DFT results

Within PET-OMat-S (machine-learned potential), hexagonal Nb$_2$Cr$_3$N$_5$ (P$\bar{6}$m2, No. 187) is found to have an elastic constant C$_{44}$ of 133.3 GPa, a Hill-averaged Poisson ratio of 0.254, a polycrystalline longitudinal elastic wave velocity v$_l$ of 8.229 km/s, a S-wave velocity of the polycrystalline material of 4.727 km/s and an elastic Debye temperature θ$_D$ of 740.7 K.